Computed values

rhombohedral ordered In0.4Al0.6P0.8As0.2 [R3m, No. 160], substitutional Sn on the In site (next to 4 P), 1-in-8 replacement; DFT-PBE; theoretical widest band gap in the vicinity of the Fermi level: 1.247 eV; theoretical ε(lowest unoccupied) − ε(highest occupied): 0.000 eV
hexagonal ordered Sn0.5Ge0.5 [P63mc, No. 186]; GFN1-xTB (tight binding); bulk modulus B0: 65 GPa
Li4Mg8Ga3Ag [Pm-3m]; PET-MAD-S 1.6 (machine-learned potential); transverse acoustic velocity vT in polycrystalline form: 3.263 km s⁻¹; elastic Debye temperature θD: 408.9 K
orthorhombic LaTe2 [Pma2, No. 28], (100) surface plane, d_slab = 11.3 Å; BLYP; work function Φ: 4.6 eV